Simulation summary

Ac4Te5S (P21/m)
functional: HSE06
calculated minimum direct band gap: 1.08 eV